PET-MAD-S 1.6 (machine-learned potential) predicts that NiPdPb₂O₈ (Imm2, No. 44) (remark: without LO-TO splitting) has a highest Γ-point phonon frequency of 727 cm-1.

HSE06+D3(BJ) predicts that WTiS4 (Cm) has an electronic DOS in a window of about ±0.2 eV centered on the Fermi energy of 0.225 states/eV per atom.

r2SCAN meta-GGA predicts that Cd₃BeS₂Te₂ (Pmm2, No. 25) has an electron effective mass m* of 0.15 m_e.

PET-OMat-S (machine-learned potential) gives Hf₂Ir₂Co₂InGa (P4̄m2, No. 115) ((001) plane strained biaxially by +2%, remaining dimensions unchanged) a strain-induced change in total energy of 14.28 meV atom⁻¹ and a direction-averaged in-plane stress σip (positive for tension) of 6.941 GPa.

r2SCAN+rVV10 predicts that ordered MoTe₁.₂₅S₀.₇₅ (Cm, No. 8) (strained +1.5% in shear between [001] and [010]) has a mean nearest-neighbor separation of 2.532 Å, a shortest Te–neighbor distance in the first coordination shell of 2.693 Å and a distance from tellurium to the furthest atom in its first coordination sphere of 2.742 Å.

PET-OMat-S (machine-learned potential) predicts that Cr₅Ir (P4/mmm, No. 123) has an isotropic shear modulus μ (Hill approximation) of 102.0 GPa, a VRH-averaged elastic modulus E of 264.0 GPa, a C11 of 371.1 GPa, a C12 of 106.1 GPa, a C13 of 158.7 GPa and a C33 of 329.9 GPa.

GGA-PBEsol gives Sc₄SeS₂ (R3̄m, No. 166) a cell volume per atom of 19 Å^3/atom.

HSE06 hybrid DFT gives In4NAs3 (Pmm2) (on the lattice of In4NP3) an electronic DOS in a window of about ±0.2 eV centered on the Fermi energy of 0.016 states/eV per atom.